When Be migration by the interstitial mechanism in Ta4N5 (space group I4/m) is calculated with r²SCAN, the QB(Be, TS) from Bader charge analysis is 1.74 e, the Be magnetic moment at the saddle point is 0 μB, the V_rel (saddle point) is 10.0 Å³ and the shortest Be–N separation in the transition-state geometry is 1.70 Å.